Q: What does HSE06 give for B substituting for N in SiN2 in Pa-3 (1 in 16) (remark: doubtful: two programs disagree under PBEsol)?
A: The substitutional energy is 4.40 eV.

Q: What does r²SCAN+D3(BJ) give for sulfur incorporated on the oxygen sublattice (site 4 of 4) in Ba2ZnSi2O7 in C2/c (1 of 14 replaced)?
A: The substitutional energy is 3.20 eV.

Task: estimate the mBEEF result for Sb substituting for Bi (site 2 of 2) in RbKSn2Bi2 in P3m1 (1 in 8) (remark: doubtful: it includes the strain energy of another functional's geometry).
Answer: substitutional energy -0.19 eV

Task: estimate the r2SCAN result for cobalt incorporated on the iron sublattice in FeIr2 in P-3m1 (1 of 9 replaced).
Answer: substitutional energy 0.06 eV

Q: What does OFR2 give for Au substituting for Ni in LaNiCuGa in R3m (1 in 8) (remark: doubtful: it includes the strain energy of another functional's geometry)?
A: The substitutional energy is -0.13 eV.

Task: estimate the HSE06 result for Pb substituting for Sn (5-fold site) in Sr2Rh4Sn3Sb in C222 (1 in 9).
Answer: substitutional energy 0.78 eV

Q: What does HSE06 give for Ga substituting for Ge (5-fold site) in LaCoGe3 in I4mm (1 in 15)?
A: The substitutional energy is -0.03 eV.

Task: estimate the PBEsol result for gallium incorporated on the aluminum sublattice in D0c Pt3Al (1 of 8 replaced).
Answer: substitutional energy 0.97 eV